First-principles data

[HSE] MgLaAlPb2 in P3m1: V/N = 29.1 Å^3/atom
[r²SCAN] wurtz-stannite Ag2ZnSiS4, (001) biaxial strain, ε = +2%: strain energy = 5.558 meV per atom, average in-plane stress (tensile positive) = 2.107 GPa
[WC] Rb5AuO2Te in P4/mmm (remark: doubtful): direction-averaged hole mass m_h (harmonic mean) = 2.102 m_0
[r2SCAN+rVV10] Ba2Ag3P in Pmm2: theoretical band gap = 0.00 eV